Simulation summary

## Al4Te2SeS in P3m1
DFT-HSE06 results
calculated band gap: 1.56 eV

## Al<sub>6</sub>CuNi<sub>3</sub>Co<sub>2</sub> in Cm, -4.5% uniaxial strain along [001], other dimensions held
DFT-PBE results
mean distance to the nearest neighbour: 2.392 Å
shortest distance from Cu to its first shell of neighbours: 2.409 Å
longest distance from Cu to its first shell of neighbours: 2.900 Å